Calculated properties

Crystal & Space group & Theory & Shear modulus [GPa] & Young's modulus [GPa] \\
\hline
rocksalt magnesium polonide & - & r²SCAN & 29 & 70 \\
CdFe4V2O12 & P63/mmc & r²SCAN+U & 44 & 119 \\
Bi2Mg10Te7 & Imm2 & r²SCAN+rVV10 & 14 & 37 \\
MgBeC & P4/nmm & r²SCAN & 119 & 279 \\